Computed values

With HSE06 (relaxed in HSE06), we obtain for Cl_i in amorphous InGaZnO4 with a low mass density of 5.53 g/cm³ (at a site where it rests at charge -1 as a chloride ion, with Cl bonded to Zn at 2.23 Å, Zn at 2.44 Å, Fermi level at the conduction band minimum, against ½Cl2) (remark: a learned potential made the glass; not checked against measurements; one site in one model) a defect formation energy, q = -1 of -1.45 eV. Calculations on the vapor-phase conversion of HfHCl3 and AlH3 into HfH2Cl2 and AlH2Cl by exchange of ligands with PBE0-D3(BJ)//ωB97X-D3(BJ) (remark: not checked against measurements) yield a 298 K reaction enthalpy of 48.9 kJ mol⁻¹. With transition-state theory on HSE06-D3(BJ)//r2SCAN+rVV10, we obtain for the reaction SnH3* → SnH2* + H* (decomposition of an adsorbed fragment; the group's H moves to a surface Ge atom that is bonded to its site, and its Sn atom bonds to a surface Ge atom that is bonded to its site) at neighbouring atoms of two dimers in one row (Ge-SnH3 and Ge-H) on otherwise bare Ge(001)-(2×1) (2.56 nm² cell) (remark: r2SCAN+rVV10 missed its lab check on barriers; a state with two lone dangling bonds may have a lower, spin-polarized form) a base-10 logarithm of the barrier-crossing rate constant in s⁻¹ at 300 °C of 9.9, a base-10 logarithm of the barrier-crossing rate constant in s⁻¹ at 400 °C of 10.3 and a base-10 logarithm of the barrier-crossing rate constant in s⁻¹ at 500 °C of 10.5. With r2SCAN+rVV10, we obtain for perovskite KNbO3 ((110) film at -2% biaxial strain, space group Amm2, pseudocubic axes a ≤ b) (remark: not checked against measurements; the cell is polar, so this may be a frozen ferroelectric's response) a point-charge polarization with formal ionic charges of 25.6 μC/cm2.